{"compound": "AlB2-type vanadium diboride", "space_group": "P6/mmm, hexagonal", "method": "SCAN", "density of states within about 0.2 eV of the Fermi level [states/eV per atom]": 0.386, "mean Fermi velocity [10⁵ m/s]": 5.099}
{"compound": "Ga4Sb3P", "space_group": "P-43m, cubic", "system": "(001) biaxial strain, ε = +0.5%", "method": "optB88-vdW", "density of states within about 0.2 eV of the Fermi level [states/eV per atom]": 0.021}